crystal & space group & case & functional & result \\
\hline
Hf7SiC2N2 & Pmm2 & - & SCAN & density of states within about 0.4 eV of the Fermi level 0.454 states/eV per atom \\
Pt6Al8Si & #148 & - & HSE & density of states within about 0.4 eV of the Fermi level 0.147 states/eV per atom \\
RuCo2Ni2Si10 & #160 & at 3 gigapascals & GGA-PBEsol & density of states within about 0.4 eV of the Fermi level 0.273 states/eV per atom \\
TiTa2NbS8 & #10 & applied [100]–[001] shear of +3.6% & r2SCAN-L & density of states within about 0.4 eV of the Fermi level 0.497 states/eV per atom \\
Ta2Sn2S7Se & P3m1 & - & PBEsol+SOC & density of states within about 0.4 eV of the Fermi level 0.316 states/eV per atom \\
Co6LiZnGa4 & #139 & +0.5% isotropic strain within the (100) plane & DFT-LDA & density of states within about 0.4 eV of the Fermi level 0.964 states/eV per atom \\
HfNb3In2 & #1 & -3% equibiaxial strain in (001), other strain components zero & HSE & density of states within about 0.4 eV of the Fermi level 0.513 states/eV per atom; energy relative to the unstrained cell 36.78 meV/atom; mean in-plane stress, positive in tension -10.77 GPa \\
Sc6Bi2SbS3 & #12 & keeping the Sc6Bi2SbSe3 lattice & GGA-PBEsol & density of states within about 0.4 eV of the Fermi level 0.537 states/eV per atom \\
MnCoNi2 & #47 & +1.5% isotropic strain within the (001) plane & GGA-PBEsol & density of states within about 0.4 eV of the Fermi level 1.280 states/eV per atom; largest spin moment on one atom 2.924 μB; energy relative to the unstrained cell 6.197 meV/atom; mean in-plane stress, positive in tension 6.161 GPa \\
Cd6Se5Te & P-3m1 & - & HSE & density of states within about 0.4 eV of the Fermi level 0.086 states/eV per atom \\
MnNi2In3 & #123 & at 6 gigapascals & HSE & density of states within about 0.4 eV of the Fermi level 0.293 states/eV per atom; largest spin moment on one atom 4.268 μB \\
Fe3SnTe2 & #194 & - & DFT-LDA & density of states within about 0.4 eV of the Fermi level 0.931 states/eV per atom; spin polarisation near the Fermi level -33.06 %; largest spin moment on one atom 2.326 μB; magnetocrystalline anisotropy (positive for an easy axis) 0.741 meV/atom; magnetocrystalline anisotropy per volume (positive for an easy axis) 6.112 MJ/m³; orbital moment of the most magnetic element 0.077 μB \\
NiRhF6 & #148 & - & DFT-LDA & density of states within about 0.4 eV of the Fermi level 0.757 states/eV per atom; spin polarisation near the Fermi level -37.06 %; largest spin moment on one atom 1.706 μB \\
TaPtSi & #62 & - & HSE & density of states within about 0.4 eV of the Fermi level 0.395 states/eV per atom \\
CuPbF6 & #147 & - & r²SCAN & density of states within about 0.4 eV of the Fermi level 0.227 states/eV per atom; largest spin moment on one atom 0.992 μB \\
Cr3W6Re2 & C2/m & - & r²SCAN & density of states within about 0.4 eV of the Fermi level 0.755 states/eV per atom \\